DFT results

Within HSE06, RbCsPtF₆ in P312 (remark: without LO-TO splitting) is found to have a highest phonon wavenumber at q = 0 (without LO–TO splitting) of 592 cm⁻¹.
TaWMo₄ in Cmmm ((010) biaxial strain, ε = -3%) was studied in HSE06 (remark: without LO-TO splitting), where its highest phonon wavenumber at q = 0 (without LO–TO splitting) equals 302 cm⁻¹.
AgGaGeSe₄ in I4̄ was studied in WC (remark: without LO-TO splitting), where its highest phonon wavenumber at q = 0 (without LO–TO splitting) equals 274 cm⁻¹.
LaIrH₆ in R3̄m was studied in MACE-MPA-0 (machine-learned potential) (remark: without LO-TO splitting), where its highest phonon wavenumber at q = 0 (without LO–TO splitting) equals 2112 cm⁻¹.
Within PET-OMat-S (machine-learned potential), Sc₃Zr₂TiCo₆ in Cmmm (under biaxial strain of +2.4% in the (001) plane, other dimensions fixed) (remark: without LO-TO splitting) is found to have a highest phonon wavenumber at q = 0 (without LO–TO splitting) of 276 cm⁻¹.
Within LDA, Rb₄Se₃S in P3m1 (remark: without LO-TO splitting) is found to have a highest phonon wavenumber at q = 0 (without LO–TO splitting) of 363 cm⁻¹.
Within HSE12s, Ti₂Ag in I4/mmm (uniaxially strained by -1.5% along [001], zero transverse strain) (remark: without LO-TO splitting) is found to have a highest phonon wavenumber at q = 0 (without LO–TO splitting) of 321 cm⁻¹.
Y2PdAg in P4/mmm (+1% biaxial strain in the (110) plane) was studied in GGA-PBEsol (remark: without LO-TO splitting), where its highest phonon wavenumber at q = 0 (without LO–TO splitting) equals 170 cm⁻¹.
Within LDA, Nb2CrMn in Fm-3m (remark: without LO-TO splitting) is found to have a highest phonon wavenumber at q = 0 (without LO–TO splitting) of 271 cm⁻¹.
Within GGA-PBEsol, CsKRb2Mg4Sb4 in I4mm (remark: without LO-TO splitting) is found to have a highest phonon wavenumber at q = 0 (without LO–TO splitting) of 261 cm⁻¹.
W₃Mo in P4/mmm was studied in r²SCAN (remark: without LO-TO splitting), where its highest phonon wavenumber at q = 0 (without LO–TO splitting) equals 247 cm⁻¹.
Within HSE06, GdCuOSe in P4/nmm (+2.25% strain applied along the [100] axis) (remark: without LO-TO splitting) is found to have a highest phonon wavenumber at q = 0 (without LO–TO splitting) of 496 cm⁻¹.